Computed values

We ran HLE16 on Ga5Al3P8 (R3m) and found that its harmonic average of the effective mass of holes over crystal directions is 0.373 mₑ.
When trigonal Cs2ZrCl6 (P-3m1, no. 164) is calculated with DFT-PBEsol (remark: doubtful: two programs disagree under PBEsol), the harmonic average of the effective mass of holes over crystal directions is 2.488 mₑ.
We ran HISS on rhombohedral ordered GeS0.8Te0.2 (R-3m, no. 166) (remark: doubtful) and found that its harmonic average of the effective mass of holes over crystal directions is 0.049 mₑ.
We ran mBEEF on tetragonal SrCa2NSb (P4/mmm, no. 123) and found that its harmonic average of the effective mass of holes over crystal directions is 0.251 mₑ.
When trigonal MgZn5Te6 (P3m1, no. 156) is calculated with GLLB-SC, the harmonic average of the effective mass of holes over crystal directions is 0.282 mₑ.
When LaAuOSe (P4/nmm) is calculated with DFT (LDA) (remark: doubtful: the gap is so narrow that the bands may be inverted), the harmonic average of the effective mass of holes over crystal directions is 0.263 mₑ.
We ran DFT-r2SCAN on trigonal KPbIrH6 (P3m1, no. 156) and found that its harmonic average of the effective mass of holes over crystal directions is 2.156 mₑ.
We ran DFT-r2SCAN on tetragonal ZnAl2SnP4 (I-42m, no. 121) and found that its harmonic average of the effective mass of holes over crystal directions is 0.281 mₑ.
We ran rev-vdW-DF2 on rhombohedral AlSiTe (R-3m, no. 166) and found that its harmonic average of the effective mass of holes over crystal directions is 0.303 mₑ, its modulus of rigidity (Hill average) is 21.37 GPa, its E_Hill is 52.45 GPa, its elastic stiffness coefficient c11 is 94.98 GPa and its elastic stiffness coefficient c12 is 24.35 GPa.
We ran rVV10 on tetragonal ordered Ba0.8Ca0.2S (I4/mmm, no. 139) and found that its harmonic average of the effective mass of holes over crystal directions is 0.620 mₑ.
We ran GLLB-SC on ScBiSe3 (P21/m) and found that its harmonic average of the effective mass of holes over crystal directions is 0.557 mₑ.
When monoclinic ScGaAl2N4 (Cm, no. 8) is calculated with TASK, the harmonic average of the effective mass of holes over crystal directions is 1.961 mₑ.